{"formula": "thermal ALD of NiSi on Ni/Si-terminated NiSi(010) (axes b < a < c) from Ni(EtCp)2, then SiH2I2", "case": "doses: 10 Pa for 2 s then 100 Pa for 10 s, with 5 s purges", "xc": "a mean-field microkinetic model on rev-vdW-DF2 (worse than guessing on published processes)", "remark": "this model missed its lab check; growth from the precursor alone may be false; the model has no sink for the precursor's carbon, so any that stays limits growth; some by-products' volatility is assumed; no growth of NiSi; that may be false, as this functional puts deposition too far uphill", "net growth per cycle of nickel at a deposition temperature of 100 °C [atoms/nm²]": 0.011, "net growth per cycle of silicon at a deposition temperature of 100 °C [atoms/nm²]": 0.011}
{"formula": "thermal ALD of Ni onto the Ni(111) surface, NiCp2 pulse, then O₃ pulse, then H₂ pulse", "case": "doses: 10 Pa for 2 s then 100 Pa for 10 s then 100 Pa for 10 s, with 5 s purges", "xc": "a mean-field microkinetic model on RPBE//rev-vdW-DF2 (worse than guessing on published processes)", "remark": "this model missed its lab check; the model has no sink for the precursor's carbon, so any that stays limits growth; no growth of Ni; that may be false, as this functional puts deposition too far uphill", "net growth per cycle of nickel at a deposition temperature of 100 °C [atoms/nm²]": 0.00, "net growth per cycle of nickel at a deposition temperature of 200 °C [atoms/nm²]": 0.00, "net growth per cycle of nickel at a deposition temperature of 300 °C [atoms/nm²]": 0.00, "net growth per cycle of nickel at a deposition temperature of 400 °C [atoms/nm²]": 0.00}
{"formula": "thermal ALD of Ni2Si on Ni-terminated δ-Ni2Si(100) (axes b < a < c) from Ni(CO)4, then SiH2Cl2", "case": "doses: 10 Pa for 2 s then 100 Pa for 10 s, with 5 s purges", "xc": "a mean-field microkinetic model on rev-vdW-DF2 (worse than guessing on published processes)", "remark": "this model missed its lab check; growth from the precursor alone may be false; the model has no sink for the precursor's carbon, so any that stays limits growth; some by-products' volatility is assumed; by-products leave only because the model's crowding weakens their binding; unlimited, CVD-like growth from an endless supply of gas, off the film's composition, with solid C favoured", "net growth per cycle of nickel at a deposition temperature of 200 °C [atoms/nm²]": 51000}